Computed values

C18H10Ca2CuO14 [P-1] / r2SCAN+rVV10 / K0 30 GPa
Sn2WTi5 [I4/mmm] / DFT-r2SCAN / volume per atom 18 Å3/atom
Sr2CaPd9 [R-3m] / DFT-r2SCAN / K0 107 GPa
Y3Pd3Al8 [Immm] / DFT-r2SCAN / theoretical band gap 0.0 eV
Sc2C [Cmcm] / DFT-r2SCAN (remark: elastically unstable) / density 3.10 g/cm3
HfZr3Rh4 [P4/mmm] / DFT-r2SCAN / average atomic basin volume of hafnium from Bader analysis 13.1 Å^3 / average atomic basin volume of zirconium from Bader analysis 13.6 Å^3 / average atomic basin volume of rhodium from Bader analysis 21.6 Å^3
Zn4Au2La3 [C2/m] / DFT-r2SCAN / K0 67 GPa
BiBa6As2Cl3 [C2/m] / r2SCAN+rVV10 / 5p orbital population per Ba atom (occupied states) 6.0 / occupied Ba 5p band centre relative to the VBM -13.53 eV / 6s orbital population per Bi atom (occupied states) 1.8 / occupied Bi 6s band centre relative to the VBM -9.19 eV / 6p orbital population per Bi atom (occupied states) 5.0 / occupied Bi 6p band centre relative to the VBM -0.69 eV
Ta4SnSe8 [P6_3/mmc] / DFT-r2SCAN / theoretical band gap with SOC 0.00 eV
Pt3IrV12 [Pmmm] / DFT-r2SCAN / nearest-neighbour spacing d(V–V) 2.37 Å / V–Ir nearest-neighbor distance 2.65 Å / V–Pt nearest-neighbor distance 2.67 Å
PtPdBaGe2 [I-4m2] / DFT-r2SCAN / average atomic basin volume of barium from Bader analysis 26.3 Å^3 / average atomic basin volume of palladium from Bader analysis 20.4 Å^3 / average atomic basin volume of platinum from Bader analysis 24.1 Å^3 / average atomic basin volume of germanium from Bader analysis 20.6 Å^3
Sr4PdIn3 [Pmm2] / DFT-r2SCAN / volume-normalised absorption cross-section of a small spherical particle in water over 400–700 nm 32 μm²/μm³ / volume-normalised absorption cross-section of a small spherical particle in water over 700–1350 nm 7.7 μm²/μm³